Calculated properties

Task: estimate the DFT (PBEsol) result for La4Sn2O (P21/m).
Answer: density of states within about 0.4 eV of the Fermi level 0.821 states/eV per atom

Task: estimate the r2SCAN+SOC result for the Hf_Sc defect (12-fold site) in Sc6ZnTe2 (P-62m) (1 in 18) (remark: doubtful: it includes the strain energy of another functional's geometry).
Answer: substitution energy 0.34 eV

Q: What does HSE06 hybrid DFT give for a neutral Se-on-S antisite (site 3 of 5) in CdZn5S5Se (Cm) (36-atom cell)?
A: The theoretical widest gap near the Fermi level is 2.529 eV and the theoretical gap between filled and empty levels is 2.529 eV.

Q: What does DFT (PBEsol) give for the Vac_In⁰ defect (site 2 of 2) in CaIn2PbBr6 (R3) (30-atom cell)?
A: The net spin moment of the cell is 1 μB and the largest spin moment on one atom is 0.238 μB.